Computed values

Formula & Functional & Remark & Result \\
\hline
CaMoO4 (001)/Rh (001) interface & r²SCAN+rVV10 & this method failed a lab check: a work of adhesion's change between two substrates & ideal work of separation 1.15 J/m2; work of adhesion Wad (at most 2γ_metal) 1.15 J/m2; wetting angle θ 129 ° \\
In2Se3 (10-10) [P61] on a ZnGeAs2 (110) [I-42d] substrate & r²SCAN+rVV10 & - & ideal work of separation 0.65 J/m2; shortest interatomic distance across the interface 2.42 angstrom; interface dipole barrier 0.11 eV \\
Y5Ge3 contact on 3C-SiC (110) & r2SCAN & - & interfacial energy γ 1.64 J/m2 \\
crystalline Ti3Au gate electrode on a-HfO2 & r2SCAN & a learned potential made the glass & work function of the metal surface exposed by separating the interface 3.707 eV; rigid work of separation 4.089 J/m2 \\